First-principles data

r2SCAN run on CsMgF3 [Pm-3m] finished: ΔEf = -3.46 eV per atom
PBEsol run on tetragonal CdO2S12Sn4Sr4Zn [P-4] finished: mean atomic volume = 24.8 Å3/atom
r2SCAN run on NbRuCo [P63/mmc] finished: lattice parameter along the a axis = 4.216 Å, c = 5.307 Å, volumetric mass density = 10.28 g/cm3, average nearest-neighbor distance ⟨dNN⟩ = 2.507 Å
MACE-MPA-0 (machine-learned potential) run on trigonal Au2BiInPt [P3m1] (remark: without LO-TO splitting) finished: ω_max(Γ) = 166 cm⁻¹
HSE06 run on tetragonal RhW5 [P4/mmm] finished: electronic DOS in a window of about ±0.2 eV centered on the Fermi energy = 0.635 states/eV per atom
PBEsol run on rhombohedral VW [R-3m] finished: electronic DOS in a window of about ±0.2 eV centered on the Fermi energy = 1.070 states/eV per atom, Fermi velocity averaged over the Fermi surface = 4.710 10⁵ m/s, total-energy difference E − E_Cmmm = 383.7 meV/atom
r2SCAN run on CsScH2P2O8 [P21/c], +1.5% uniaxial strain along [100] (remark: doubtful) finished: hole effective mass (harmonic mean over directions) = 3.216 m0
rSCAN run on orthorhombic I4Li2Mg [Cmmm] finished: electron effective mass = 0.45 m0
PBEsol run on trigonal MnO2Pb2SSeZn [P3m1] finished: mean atomic volume = 20.0 Å3/atom
r2SCAN run on orthorhombic niobium disilicide [Cmcm] finished: θD^el = 545.8 K; vs experimental value: NbSi2 (P6222): Debye temperature = 579 K (calorimetric, low-temperature specific heat)
PBEsol run on Co2NiAg3 [P3m1], +1% biaxial strain in the (0001) plane finished: electronic DOS in a window of about ±0.2 eV centered on the Fermi energy = 1.030 states/eV per atom, spin polarization P close to the Fermi level = -69.17 %, maximum local spin moment = 1.790 μ_B, average in-plane stress (tensile positive) = 3.020 GPa
TPSS run on monoclinic NaO3Ru [P2_1/m] finished: magnetization M = 0.20 Bohr magnetons per atom
PET-OMat-S (machine-learned potential) run on trigonal Au2CoIn2 [P3m1] finished: arithmetic mean of the Voigt and Reuss shear moduli = 22.10 GPa, polycrystalline Young's modulus (Hill) = 61.02 GPa, C11 = 113.3 GPa, C12 = 82.07 GPa, C13 = 58.06 GPa, C33 = 143.6 GPa
PBEsol run on tetragonal Cr2LaSi2 [I4/mmm], +0.8% uniaxial strain along [110] finished: lattice parameter along the a axis = 4.032 Å, c = 10.64 Å, volumetric mass density = 5.740 g/cm3, average nearest-neighbor distance ⟨dNN⟩ = 2.578 Å, minimum distance from La to its nearest neighbors = 3.113 Å, largest La–ligand distance in the first coordination shell = 3.338 Å
r2SCAN+rVV10 run on trigonal AlCo2Sn2 [P-3m1] finished: ΔEf = -0.10 eV per atom
PET-OMat-S (machine-learned potential) run on Co3Mo2Si Laves phase finished: mean atomic volume = 12.0 Å3/atom